First-principles data

bilayer of MoSSe (Se-Mo-S from the bottom) on MoSSe (S-Mo-Se from the bottom) midway between AbA BcB and AbA CaC stacking, stacking written from the bottom layer up, anion sites capitalized, field D/ε0 applied normal to the layers, positive toward the top, no relaxation in the field; rev-vdW-DF2 (remark: not checked against measurements); energy relative to AbA BcB stacking at -2 V/nm: 15.53 meV per unit cell; energy relative to AbA BcB stacking at -1 V/nm: 15.34 meV per unit cell; energy relative to AbA BcB stacking at -0.4 V/nm: 15.23 meV per unit cell; energy relative to AbA BcB stacking at 0 V/nm: 15.15 meV per unit cell; energy relative to AbA BcB stacking at 0.4 V/nm: 15.07 meV per unit cell; energy relative to AbA BcB stacking at 1 V/nm: 14.94 meV per unit cell